sulvanite Cu3NbS4 [P-43m], temperature: 300 by PET-OMAD => lattice thermal conductivity in its best direction at 300 K by the Boltzmann equation in a learned potential 4.57 W/(m K), lattice thermal conductivity in its worst direction at 300 K by the Boltzmann equation in a learned potential 4.57 W/(m K), ratio of the best direction's lattice thermal conductivity to the worst's at 300 K by the Boltzmann equation in a learned potential 1.00, mean lattice thermal conductivity with one isotope of each element at 300 K by the Boltzmann equation in a learned potential 4.61 W/(m K), mean width of the phonons, as a share of their frequency, at 300 K by the Boltzmann equation in a learned potential 2.5 %, free path beyond which half of the heat is carried at 300 K by the Boltzmann equation in a learned potential 42.1 nm